Computed values

1. HfGe2O6 (space group P4_2/mnm): hybrid DFT (HSE06) volume 10.4 Å3/atom
2. Pt2IrTeSe5 (space group Pnma): DFT (r2SCAN) phonon mean-free-path at a normalised accumulated thermal conductivity of 0.5 at 300 K (Peierls–Boltzmann equation, r²SCAN) 115.2 nm, directionally averaged lattice thermal conductivity κ_l at 300 K for a monoisotopic composition (Peierls–Boltzmann equation, r2SCAN) 22.40 W/m·K, four-phonon contribution to the total scattering rate of heat-carrying phonons at 300 K (BTE, r2SCAN) 5.8 %
3. LiZnGeTaN4 (space group I-4): DFT (r2SCAN) ΔH_f -0.69 eV atom⁻¹
4. Ta4W3Sn (space group Im-3m): r2SCAN+rVV10 ΔH_f -0.03 eV atom⁻¹